NiMn3Y2 (space group R-3m) (double counting: fixed, bands: r2scan, kelvin: 600) was studied in r2SCAN+DMFT at 600 K with a fixed double counting, where its magnetic ions' share of the states at the poorer edge of the gap by DMFT, taken as 0 if there is no gap or a wide band sets it equals 0.00 %.
AlGa4Mn3Y4 (space group R3m) (double counting: fixed, kelvin: 600) was studied in r2SCAN+DMFT at 600 K with a fixed double counting, where its magnetic ions' share of the states at the poorer edge of the gap by DMFT, taken as 0 if there is no gap or a wide band sets it equals 0.00 %.